First-principles data

| compound | case | theory | remark | result |
|---|---|---|---|---|
| a shorted capacitor of polar (Pca21) Hf0.5Zr0.5O2 (001) between VN(110) electrodes | 8 cation planes thick, ordered alloy, rock-salt VN strained to fit the film, single domain, polarization counted from cubic fluorite, at the interface that the polarization points toward | r2SCAN+rVV10 | not checked against measurements; the electrode is strained by up to 6.4%; an electrode reconstructed; an interface reacted; the film reconstructed here | areal density of contacts from the film's O to the electrode's V 12.6 per nm²; shortest length of contacts from the film's O to the electrode's V 2.00 Å; mean length of contacts from the film's O to the electrode's V 2.11 Å; areal density of contacts from the film's Hf to the electrode's N 5.0 per nm²; shortest length of contacts from the film's Hf to the electrode's N 2.15 Å; mean length of contacts from the film's Hf to the electrode's N 2.23 Å |
| V(001)/P4mm-PbTiO3(001)/V(001) junction in short circuit | 16 cation planes thick, ending in TiO2 below and PbO above, bcc V strained to fit the film, abrupt single-domain model, polarized toward the top interface, at the interface that the polarization points away from | r2SCAN+rVV10 | not checked against measurements; the electrode is strained by up to 7.9% | areal density of contacts from the film's O to the electrode's V 13.3 per nm²; shortest length of contacts from the film's O to the electrode's V 1.89 Å; mean length of contacts from the film's O to the electrode's V 1.89 Å; areal density of contacts from the film's Ti to the electrode's V 26.6 per nm²; shortest length of contacts from the film's Ti to the electrode's V 3.03 Å; mean length of contacts from the film's Ti to the electrode's V 3.03 Å |
| V(001)/P4mm-BaTiO3(001)/V(001) junction in short circuit | 16 cation planes thick, ending in TiO2 below and BaO above, bcc V strained to fit the film, abrupt single-domain model, polarized away from the top interface, at the interface that the polarization points toward | r2SCAN+rVV10 | not checked against measurements; the electrode is strained by up to 5.9% | areal density of contacts from the film's O to the electrode's V 12.7 per nm²; shortest length of contacts from the film's O to the electrode's V 1.93 Å; mean length of contacts from the film's O to the electrode's V 1.93 Å; areal density of contacts from the film's Ti to the electrode's V 31.8 per nm²; shortest length of contacts from the film's Ti to the electrode's V 2.76 Å; mean length of contacts from the film's Ti to the electrode's V 2.89 Å |
| short-circuited SrVO3(001)/Hf0.5Zr0.5O2(001)/SrVO3(001) capacitor with a polar Pca2_1 film and VO2-terminated electrodes | 8 cation planes thick, ordered alloy, cubic perovskite SrVO3 strained to fit the film, abrupt single-domain model, polarization counted from cubic fluorite, at the interface that the polarization points toward | r2SCAN+rVV10 | not checked against measurements; the electrode is strained by up to 6.8%; an electrode reconstructed | areal density of contacts from the film's O to the electrode's V 7.6 per nm²; shortest length of contacts from the film's O to the electrode's V 1.99 Å; mean length of contacts from the film's O to the electrode's V 1.99 Å; areal density of contacts from the film's Hf to the electrode's O 11.4 per nm²; shortest length of contacts from the film's Hf to the electrode's O 2.27 Å; mean length of contacts from the film's Hf to the electrode's O 2.40 Å |